Calculated properties

r²SCAN+rVV10 predicts that a Zr atom (bonded to 3 N and 5 C) of intact adsorbed ZrCp(NMe2)3 on bare Mo(110) (coverage 0.89 per nm²) has a Zr–N bond length of 2.24 Å, a shortest Zr–C bond length of 2.63 Å, a largest bonded Zr–C distance of 2.65 Å and a perpendicular height above the outermost heavy atom of the adsorbate-free substrate of 2.9 Å.

r²SCAN+rVV10 gives a Zr atom (in C7H11NZr; bonded to N and 5 C, and to 2 O of the surface) of the adsorbed product of the step O-H* + O-Zr(C5H5)(NMe2)2* → (O)2Zr(C5H5)(NMe2)* + HNMe2 (earlier: ZrCp(NMe2)3 binds at O-H and loses NMe2 as HNMe2) on OH-terminated amorphous SiO2 (4.1 OH nm⁻²) (coverage 0.69 × 10¹⁴ cm⁻²) (remark: one small patch, and a learned potential made the glass; the surface is metastable, as it has a lower form; the product may have lower forms) a Zr–N bond length of 2.09 Å, a shortest Zr–C bond length of 2.50 Å, a largest bonded Zr–C distance of 2.54 Å, a shortest Zr(adsorbate)–O(surface) bond length of 1.98 Å, a longest Zr–O bond length to the surface of 2.04 Å and a perpendicular height above the outermost heavy atom of the adsorbate-free substrate of 0.9 Å.